Computed values

initially bare Cu(111), then modified (added Br: 6.1 per nm²), recoil ejection of CuBr from the surface, kick along the outward normal to the group CuBr as a whole with ligands that it shared with its neighbours, which has 9 Cu-Cu and 2 Br-Cu bonds to the surface and whose Cu lies 2.03 Å below the highest atom, 0.66 nm² cell at 0 K, one trajectory after a recoil of 6.232 eV
functional: r²SCAN molecular dynamics
greatest force pulling the CuBr back: 1.65 eV/Å
rise of the CuBr at the greatest force: 0.500 Å
angle of its flight from the normal (as the CuBr comes clear): 35 degrees
kinetic energy of its lateral motion (as the CuBr comes clear): 0.23 eV
kinetic energy of its rotation and vibration (as the CuBr comes clear): 0.04 eV
kinetic energy of the slab (as the CuBr comes clear): 0.56 eV